LDA predicts that ScInAl2N4 (scandium indium aluminum nitride) [#82] (+2.4% [001] uniaxial strain, lateral dimensions fixed) has a calculated smallest direct gap of 2.683 eV.